Computed values

Al1 B8 Nb3 (space group #191)
functional: r²SCAN
calculated density: 5.97 g/cc
energy relative to competing phases: 43 meV atom⁻¹
atomisation energy per atom: 6.61 eV/atom
total DOS at the Fermi energy: 0.27 per eV per atom

hexagonal GeSb4Te7 (space group P-3m1), no spin
functional: r²SCAN+rVV10
calculated density: 6.35 g/cc
atomisation energy per atom: 2.85 eV/atom
experimental value: GeSb4Te7 (trigonal, P-3m1): density = 6.503 g/cm³ (calculated from lattice parameters)

Cd8Si8Sb15Te (space group C2)
functional: HSEsol
calculated density: 5.43 g/cc
energy relative to competing phases: 104 meV atom⁻¹

Sc35GaSb18P18 (space group P3m1), no spin
functional: r²SCAN
calculated density: 4.61 g/cc
atomisation energy per atom: 4.81 eV/atom
total DOS at the Fermi energy: 0.275 per eV per atom

Al5 Hf1 Rh6 (space group #65)
functional: r²SCAN
calculated density: 9.23 g/cc
energy relative to competing phases: 23 meV atom⁻¹
atomisation energy per atom: 5.87 eV/atom
total DOS at the Fermi energy: 0.30 per eV per atom

Cu5 Sn7 (space group #107)
functional: r²SCAN
calculated density: 7.83 g/cc
energy relative to competing phases: 154 meV atom⁻¹
atomisation energy per atom: 3.37 eV/atom
total DOS at the Fermi energy: 0.33 per eV per atom

Cd1 O5 Zn4 (space group #119)
functional: r²SCAN
calculated density: 5.99 g/cc
energy relative to competing phases: 38 meV atom⁻¹
atomisation energy per atom: 3.64 eV/atom

B4 Cr1 Gd1 (space group #55)
functional: r²SCAN
calculated density: 6.98 g/cc
energy relative to competing phases: -90 meV atom⁻¹
atomisation energy per atom: 6.03 eV/atom
total DOS at the Fermi energy: 0.05 per eV per atom

Sn4 Ti5 (space group #193)
functional: r²SCAN
calculated density: 6.92 g/cc
energy relative to competing phases: 18 meV atom⁻¹
atomisation energy per atom: 4.43 eV/atom
total DOS at the Fermi energy: 0.47 per eV per atom

bcc SF6 (space group Im-3m)
functional: r²SCAN
calculated density: 2.39 g/cc
atomisation energy per atom: 3.09 eV/atom
experimental value: SF6 (phase not stated): density = 2.863 g/cm³ (77.95 K)

Pd8 Se15 Tc1 (space group #1)
functional: r²SCAN+rVV10
calculated density: 7.08 g/cc
energy relative to competing phases: 168 meV atom⁻¹
atomisation energy per atom: 3.65 eV/atom

YbVO3 (space group P-1)
functional: r²SCAN+U
calculated density: 8.25 g/cc
energy relative to competing phases: -45 meV atom⁻¹
total DOS at the Fermi energy: 0.62 per eV per atom

Gd1 Na1 O4 Ti1 (space group #57)
functional: r²SCAN+U
calculated density: 5.47 g/cc
energy relative to competing phases: 15 meV atom⁻¹

Ag1 Cd1 Zr2 (space group #123)
functional: r²SCAN
calculated density: 8.04 g/cc
energy relative to competing phases: 72 meV atom⁻¹
atomisation energy per atom: 3.89 eV/atom
total DOS at the Fermi energy: 0.76 per eV per atom

C1 Ni26 Si26 Zr13 (space group #87), nonmagnetic calculation
functional: r²SCAN
calculated density: 6.43 g/cc
atomisation energy per atom: 5.70 eV/atom
total DOS at the Fermi energy: 0.489 per eV per atom

Ga1 La2 Ni4 Si3 (space group #115)
functional: r²SCAN
calculated density: 6.77 g/cc
energy relative to competing phases: 14 meV atom⁻¹
atomisation energy per atom: 5.05 eV/atom
total DOS at the Fermi energy: 0.67 per eV per atom